First-principles data

[r²SCAN+rVV10] alpha-AlF3(11-20), ligand transfer F* + HI → I* + HF, which hands I to a top Al atom (originally bonded to 5 F), periodic surface cell, 1.39 nm² in area: equilibrium length of the newly formed I-Al bond in the optimized product structure = 2.51 Å